DFT results

According to r2SCAN-D4//ωB97X-D3(BJ), gaseous RuOF4 (name: tetrafluorooxoruthenium) has a ΔE(singlet → triplet) excluding zero-point energy of 0.16 eV.

At the r2SCAN-D4//ωB97X-D3(BJ) level, gaseous LaBr (name: lanthanum monobromide) (remark: a ground state's spin is unsure) shows a ΔE(singlet → triplet) excluding zero-point energy of -0.03 eV.

At the B2GP-PLYP-D3(BJ)//ωB97X-D3(BJ) level, gaseous Ru(CO)(PMe3) (name: carbonyl(trimethylphosphine)ruthenium) (remark: a ground state's spin is unsure) shows a ΔE(singlet → triplet) excluding zero-point energy of 0.51 eV.

According to ωB97M-V//ωB97X-D3(BJ), gaseous Ir(CO)(PH3)⁺ (singlet, cation of: carbonyl(phosphine)iridium) has a ΔE(singlet → triplet) excluding zero-point energy of 0.22 eV.

According to B2GP-PLYP-D3(BJ)//ωB97X-D3(BJ), gaseous OsOCl⁻ (singlet, anion of: chlorooxoosmium) has a ΔE(singlet → triplet) excluding zero-point energy of 0.31 eV and a singlet–quintet electronic energy gap (E_quintet − E_singlet) of 0.65 eV.

According to PBE0-D3(BJ)//ωB97X-D3(BJ), gaseous IrF3Cl⁺ (singlet, cation of: chlorotrifluoroiridium) (remark: a ground state's spin is unsure) has a ΔE(singlet → triplet) excluding zero-point energy of -0.04 eV and a singlet–quintet electronic energy gap (E_quintet − E_singlet) of 0.01 eV.

According to B2GP-PLYP-D3(BJ)//ωB97X-D3(BJ), gaseous Hf(NMe2)⁺ (singlet, cation of: (dimethylamido)hafnium) has a ΔE(singlet → triplet) excluding zero-point energy of 0.55 eV.

According to PBE0-D3(BJ)//ωB97X-D3(BJ), gaseous Y(iPr-fmd)2⁻ (singlet, anion of: bis(N,N'-diisopropylformamidinato)yttrium) (remark: a ground state's spin is unsure; more diffuse functions might bind the anion more; the ion is at best metastable) has a ΔE(singlet → triplet) excluding zero-point energy of 0.01 eV.

At the B2GP-PLYP-D3(BJ)//ωB97X-D3(BJ) level, gaseous HfI⁺ (singlet, cation of: hafnium monoiodide) shows a ΔE(singlet → triplet) excluding zero-point energy of 0.18 eV.

According to PBE0-D3(BJ)//ωB97X-D3(BJ), gaseous La(iPrCp) (name: (isopropylcyclopentadienyl)lanthanum) (remark: a ground state's spin is unsure) has a ΔE(singlet → triplet) excluding zero-point energy of -0.02 eV.

According to PBE0-D3(BJ)//ωB97X-D3(BJ), gaseous IrHCl3⁻ (singlet, anion of: trichlorohydridoiridium) has a ΔE(singlet → triplet) excluding zero-point energy of 0.17 eV.

At the B2GP-PLYP-D3(BJ)//ωB97X-D3(BJ) level, gaseous Rh(N2)⁻ (singlet, anion of: (dinitrogen)rhodium) shows a ΔE(singlet → triplet) excluding zero-point energy of 0.64 eV.

At the PBE0-D3(BJ)//ωB97X-D3(BJ) level, gaseous TaOBr2⁻ (singlet, anion of: dibromooxotantalum) shows a ΔE(singlet → triplet) excluding zero-point energy of 0.03 eV.

At the ωB97M-V//ωB97X-D3(BJ) level, gaseous ZrOI⁻ (singlet, anion of: iodooxozirconium) (remark: spin-contaminated) shows a ΔE(singlet → triplet) excluding zero-point energy of 0.15 eV.

According to PBE0-D3(BJ)//ωB97X-D3(BJ), gaseous RuEt(CO)⁺ (singlet, rearranged, cation of: carbonyl(ethyl)ruthenium) (remark: a ground state's spin is unsure) has a ΔE(singlet → triplet) excluding zero-point energy of 0.08 eV.

At the B2GP-PLYP-D3(BJ)//ωB97X-D3(BJ) level, gaseous Ru(CO)2(CNMe) (name: dicarbonyl(methyl isocyanide)ruthenium) shows a ΔE(singlet → triplet) excluding zero-point energy of 0.66 eV.